Simulation summary

- NaTl2F7 (R-3m): hybrid DFT (HSE06) calculated energy gap 3.60 eV
- InGaS2 (C2/c): r2SCAN+rVV10 stiffness coefficient c11 42.5 GPa, stiffness coefficient c12 9.6 GPa, stiffness coefficient c13 30.9 GPa, stiffness coefficient c22 38.8 GPa, stiffness coefficient c23 17.5 GPa, stiffness coefficient c33 76.1 GPa
- CsYCuBr6 (P1): r2SCAN+rVV10 magnetic moment on the copper atom 0.50 μ_B
- C17H18N2O3 (P-1): r2SCAN+rVV10 shifted to the HSE06 gap refractive index at 589 nm in a direction 36° from the b axis 1.61, index of refraction at 589 nm along a principal axis tilted 10° from a 1.88, index of refraction at 589 nm for light polarized 34° from the c-axis 2.24
- Mg2Pt4AlSi3 (P-4m2): DFT (r2SCAN) ε′(633 nm) -4.9, imaginary part of the relative permittivity at 633 nm 14
- Ca6Au5 (Immm): DFT (r2SCAN) product of resistivity and electron mean free path along the least favourable axis 20.3 ×10⁻¹⁶ Ω m²
- HfZr4Ru (C2/m): DFT (r2SCAN) incompressibility 115 GPa
- Y5AlSe4 (I4/m): DFT (r2SCAN) CIE 1976 lightness 66, color coordinate a* 2, CIELAB b* (+ yellow, − blue) 2, chroma in the CIE L*a*b* colour space 3
- RbCuF3 (I4/mcm): r2SCAN+U average QTAIM atomic volume of Rb 22.1 Å3, average QTAIM atomic volume of Cu 9.1 Å3, average QTAIM atomic volume of F 13.3 Å3
- TiVTc2 (Fm-3m): DFT (r2SCAN) 400–700 nm absorption cross section per volume of a sphere in water in the small-particle limit 8.4 μm²/μm³, 700–1350 nm absorption cross section per volume of a sphere in water in the small-particle limit 3.8 μm²/μm³
- Cu2Fe5(PO4)6 (P-1): r2SCAN+U Pugh ratio (K/G) 1.98, longitudinal acoustic velocity 7.14 km/s, shear sound velocity 3.92 km/s, average acoustic velocity 4.37 km/s, TD 584 K, minimum lattice thermal conductivity κ_min 1.7 W/m·K
- V2PdPt (P4/mmm): DFT (r2SCAN) magnetic moment 0.00 μ_B/atom
- FeNi5As (P4/mmm): DFT (r2SCAN) max. atomic-sphere spin moment ms 3.32 μ_B
- Ca3Th2HfP6 (C2/m): DFT (r2SCAN) m*h,a 0.40 m_0, mh* (∥ b) 0.41 m_0, out-of-plane hole effective mass (⊥ ab) 0.71 m_0
- WMn2B4 (Immm): r2SCAN+SOC magneto-crystalline anisotropy energy density K_MCA 1.85 MJ/m³, magnetic anisotropy energy (MAE) 0.34 meV per magnetic atom, anisotropy field 5.7 T, magnetic hardness parameter κ 1.86, theoretical limit of the magnetic energy product (BH)_max 134 kJ/m³, spin magnetization 0.82 T
- BaAg2Zn3 (C2/m): DFT (r2SCAN) Ba 5p electron count per atom (filled states) 6.0, EF-referenced center of mass of the occupied Ba 5p partial DOS -14.09 eV, Ag 4d electron count per atom (filled states) 9.9, EF-referenced center of mass of the occupied Ag 4d partial DOS -5.14 eV, Zn 3d electron count per atom (filled states) 10, EF-referenced center of mass of the occupied Zn 3d partial DOS -7.59 eV
- Cu2ZrSb2O4Se2 (I4/mmm): DFT (r2SCAN) imaginary part of the dielectric constant due to interband transitions at 3 eV 9.2, imaginary part of the dielectric constant due to interband transitions at 5 eV 6.6
- CaIn2Se4 (Cccm): r2SCAN+rVV10 mh* (∥ b) 0.42 m_0, hole effective mass along the c axis 0.80 m_0, m*h,a 1.3 m_0
- BiZnO3 (P-1): r2SCAN shifted to the HSE06 gap calculated absorption onset relative to the band gap 0.16 eV, photon energy at which the direct absorption coefficient reaches 10 μm⁻¹ 2.37 eV, direct contribution to the absorption coefficient at 589 nm 0.00 per μm, theoretical maximum power conversion efficiency of a 0.5 μm thick solar cell from direct absorption 14.8 %
- BaNdCo2O5 (P4/mmm): hybrid DFT (HSE06) (remark: 4f levels left out) calculated energy gap 0.00 eV
- Na2LiPt2O6 (C2/m): hybrid DFT (HSE06) calculated smallest direct gap 0.24 eV
- La2Mg3Pd2Al (Cm): DFT (r2SCAN) average QTAIM atomic volume of La 25.8 Å3, average QTAIM atomic volume of Mg 11.5 Å3, average QTAIM atomic volume of Pd 37.7 Å3, average QTAIM atomic volume of Al 22.0 Å3
- HfMnGe (P-62m): DFT (r2SCAN) product of resistivity and electron mean free path along the least favourable axis 48.7 ×10⁻¹⁶ Ω m², current spin polarization -14 %
- Mg2RhSi (P6_3/mmc): DFT (r2SCAN) average QTAIM charge of Mg 1.54 e, average QTAIM charge of Rh -2.77 e, average QTAIM charge of Si -0.30 e
- Sr2LaInO (P4/mmm): r2SCAN+rVV10 La 5d electron count per atom (filled states) 2.1, EF-referenced center of mass of the occupied La 5d partial DOS -1.93 eV, La 4f electron count per atom (filled states) 0.2, EF-referenced center of mass of the occupied La 4f partial DOS -2.38 eV, In 5s electron count per atom (filled states) 1.4, EF-referenced center of mass of the occupied In 5s partial DOS -5.06 eV
- La3Ag4Si4 (Immm): DFT (r2SCAN) Si 3p electron count per atom (filled states) 3.2, EF-referenced center of mass of the occupied Si 3p partial DOS -2.31 eV
- C10H7NO2 (P-1): r2SCAN+rVV10 mh* (12° from b) 5.2 m_0, effective mass of holes at 13° to the bc-plane normal 5.8 m_0, hole effective mass at 5° from the c* axis 21 m_0
- FeNi2Pt (I-4m2): DFT (r2SCAN) DOS(EF) 0.97 per eV per atom
- Ca2FeAl2Si3O13 (P21/m): r2SCAN+U separation of the two highest valence bands in the VBM spin channel 0.17 eV
- Rb2CuZn3F12 (P2_1/m): DFT (r2SCAN) V/N 14.5 A^3/atom
- Cu5AuZn6 (Cmmm): DFT (r2SCAN) product of resistivity and electron mean free path along the least favourable axis 9.24 ×10⁻¹⁶ Ω m²
- Sr2Cr(CO3)F5 (P2_1/c): r2SCAN+U distance to the convex hull 0.0 meV atom⁻¹, ρ_calc 3.98 g/cm3